DFT results

- SrAu4Zn(10-10) surface (space group P-6m2): DFT-r2SCAN surface energy γ 0.8 J/m2
- La3Ti2Ge2Si2N11(001) surface (space group P42bc): DFT-r2SCAN (remark: may be polar) surface energy γ 2.1 J/m2
- Al2Ti3Si2O13(11-20) surface (space group P312): DFT-r2SCAN surface energy γ 1.1 J/m2
- Ca3YPd4 (space group Im-3m), (111) surface: DFT-r2SCAN surface energy γ 1.0 J/m2
- V2CrMnSi(01-18) surface (space group R3m): DFT-r2SCAN (remark: may be polar) surface energy γ 2.4 J/m2
- AlGe8Sb(031) surface (space group Imm2): r²SCAN+rVV10 (remark: may be polar) surface energy γ 1.2 J/m2
- Na4Eu(CN2)3(310) surface (space group Im-3m): DFT-r2SCAN (remark: may be polar) surface energy γ 0.7 J/m2
- Ni2BeAl(111) surface (space group Fm-3m), spin polarisation off: DFT-r2SCAN surface energy γ 2.3 J/m2
- FeAu2RhO4(0001) surface (space group R-3m): r²SCAN+U (remark: may be polar) surface energy γ 1.2 J/m2
- Sc3C4 (space group I4/m), (101) surface: DFT-r2SCAN surface energy γ 2.0 J/m2
- TiTaRe2(0001) surface (space group R-3m): DFT-PBEsol surface energy γ 3.6 J/m2
- NdCuSb2(102) surface (space group P4/nmm): DFT-r2SCAN surface energy γ 0.8 J/m2
- ZrPt3(10-12) surface (space group P63/mmc): r²SCAN+rVV10 surface energy γ 2.5 J/m2
- YInSn2(221) surface (space group P4/mmm): DFT-PBEsol surface energy γ 0.7 J/m2
- Mg2InSbSe2(101) surface (space group Imm2): DFT-r2SCAN surface energy γ 0.6 J/m2
- ScBr2Cl (space group Immm), (010) surface: r²SCAN+rVV10 surface energy γ 0.1 J/m2
- Mo6IrSi (space group Pm-3), (312) surface: DFT-PBEsol surface energy γ 3.2 J/m2
- YMg4Zr4(001) surface (space group I4/mmm): DFT-r2SCAN surface energy γ 0.9 J/m2
- monoclinic WO3 (space group P21/c), (001) surface: DFT-r2SCAN (remark: may be polar) surface energy γ 2.1 J/m2
- Cs3Mo2N5(10-11) surface (space group R-3c): DFT-r2SCAN surface energy γ 0.7 J/m2
- V2BeSi3(010) surface (space group C2221): DFT-r2SCAN surface energy γ 2.5 J/m2
- AlVS4(310) surface (space group I222): r²SCAN+rVV10 surface energy γ 0.1 J/m2
- ordered AgIn0.5Ga0.5Te2(102) surface (space group I-4): r²SCAN+rVV10 surface energy γ 0.4 J/m2
- MgNiMnF6(210) surface (space group P42nm): r²SCAN+U (remark: may be polar) surface energy γ 0.8 J/m2
- Hf3Sb2O9(112) surface (space group C2): DFT-r2SCAN (remark: perhaps lowered by a distortion) surface energy γ 0.6 J/m2
- RbHg2AlTe4(01-13) surface (space group P3121): DFT-r2SCAN surface energy γ 0.2 J/m2
- ZnGa2GeN4(121) surface (space group I-4): DFT-r2SCAN surface energy γ 2.3 J/m2
- BaNiO3 (barium nickel trioxide) (space group Pn-3), (210) surface, spin polarisation off: DFT-r2SCAN (remark: may be polar) surface energy γ 0.7 J/m2
- YScO3 (yttrium orthoscandate) (space group R-3), (01-12) surface: r²SCAN+rVV10 surface energy γ 1.4 J/m2
- In2AlF9(10-12) surface (space group P321): DFT-r2SCAN surface energy γ 0.9 J/m2
- Ca6PbN2Se(100) surface (space group Fm-3m): DFT-r2SCAN (remark: may be polar) surface energy γ 0.9 J/m2
- FeMo3S4(100) surface (space group P-1): DFT-r2SCAN surface energy γ 0.4 J/m2